First-principles data

Zr₂TcIr (Fm3̄m) by DFT-r2SCAN → interband ε2 (3 eV) 24, interband ε2 (5 eV) 13
Sc₄CPS₂ (P2/m) by DFT-r2SCAN → interband ε2 (0.5 eV) 1.6, interband ε2 (0.75 eV) 2.0, interband ε2 (1 eV) 0.97, interband ε2 (1.25 eV) 0.65, interband ε2 (1.5 eV) 0.76, interband ε2 (2 eV) 7.0
Cu₅ZnSi (Cmcm) by DFT-r2SCAN → interband ε2 (3 eV) 10, interband ε2 (5 eV) 6.5
Ba₄Pd₂Bi₅ (P2/m) by r2SCAN+rVV10 → interband ε2 (0.5 eV) 45, interband ε2 (0.75 eV) 27, interband ε2 (1 eV) 23, interband ε2 (1.25 eV) 17, interband ε2 (1.5 eV) 14, interband ε2 (2 eV) 11
HfPtGa₆ (R3̄m) by DFT-r2SCAN → interband ε2 (0.5 eV) 46, interband ε2 (0.75 eV) 41, interband ε2 (1 eV) 28, interband ε2 (1.25 eV) 21, interband ε2 (1.5 eV) 22, interband ε2 (2 eV) 30
Sc₃Cu₄Si₂ (P6̄2m) by DFT-r2SCAN → interband ε2 (3 eV) 12, interband ε2 (5 eV) 9.9
Y₄Rh₃Ge (Pmm2) by DFT-r2SCAN → interband ε2 (0.5 eV) 73, interband ε2 (0.75 eV) 49, interband ε2 (1 eV) 35, interband ε2 (1.25 eV) 34, interband ε2 (1.5 eV) 31, interband ε2 (2 eV) 22
Sr₃Ir₂Sb₄ (C2/m) by r2SCAN+rVV10 → interband ε2 (0.5 eV) 29, interband ε2 (0.75 eV) 29, interband ε2 (1 eV) 28, interband ε2 (1.25 eV) 21, interband ε2 (1.5 eV) 17, interband ε2 (2 eV) 12
BaGe (I4₁/amd) by DFT-r2SCAN → interband ε2 (3 eV) 13, interband ε2 (5 eV) 5.4
MgTa4Ir5 (P4/mmm) by DFT-r2SCAN → interband ε2 (0.5 eV) 45, interband ε2 (0.75 eV) 20, interband ε2 (1 eV) 11, interband ε2 (1.25 eV) 8.9, interband ε2 (1.5 eV) 12, interband ε2 (2 eV) 18
Pd₂Bi₃ (R3̄c) by r2SCAN+rVV10 → interband ε2 (0.5 eV) 129, interband ε2 (0.75 eV) 91, interband ε2 (1 eV) 69, interband ε2 (1.25 eV) 52, interband ε2 (1.5 eV) 33, interband ε2 (2 eV) 17
Sr2CoTiO6 (P4/mmm) by r2SCAN+U → interband ε2 (3 eV) 1.8, interband ε2 (5 eV) 4.3
BaRhIrGe₂ (I4̄m2) by DFT-r2SCAN → interband ε2 (3 eV) 11, interband ε2 (5 eV) 5.7
Sc₆Pd₅Zn (Cmmm) by DFT-r2SCAN → interband ε2 (0.5 eV) 56, interband ε2 (0.75 eV) 26, interband ε2 (1 eV) 16, interband ε2 (1.25 eV) 9.7, interband ε2 (1.5 eV) 7.1, interband ε2 (2 eV) 5.7
InBi₂ (P2₁/m) by r2SCAN+rVV10 → interband ε2 (0.5 eV) 62, interband ε2 (0.75 eV) 47, interband ε2 (1 eV) 47, interband ε2 (1.25 eV) 47, interband ε2 (1.5 eV) 42, interband ε2 (2 eV) 30
Ta2NiZn3 (P63/mmc) by DFT-r2SCAN → interband ε2 (3 eV) 13, interband ε2 (5 eV) 7.5